monoclinic ZrO2 in P21/c, Cl on O's site, charge +1, at a 3-fold site of O, C1 symmetry, atom: the defect's Cl, with 3 Zr and 9 O as neighbours; DFT-r2SCAN; ωE (stiffest axis, all other atoms clamped) 436 cm-1; single-atom vibrational frequency along the axis of intermediate stiffness with all other atoms frozen 276 cm-1; ν̃_E (softest axis, all other atoms fixed) 192 cm-1
ZnTe, V_Zn-H_i pair, charge -1, C3v symmetry, atom: the defect's H, with 1 Te as neighbours; DFT-r2SCAN; ωE (stiffest axis, all other atoms clamped) 2005 cm-1; single-atom vibrational frequency along the axis of intermediate stiffness with all other atoms frozen 380 cm-1; ν̃_E (softest axis, all other atoms fixed) 379 cm-1
bixbyite In2O3 in No. 206, N_O-Ti_In pair, charge +3, C1 symmetry, atom: the defect's N, with 1 O, 1 Ti and 1 In as neighbours; DFT-r2SCAN; ωE (stiffest axis, all other atoms clamped) 796 cm-1; single-atom vibrational frequency along the axis of intermediate stiffness with all other atoms frozen 536 cm-1; ν̃_E (softest axis, all other atoms fixed) 211 cm-1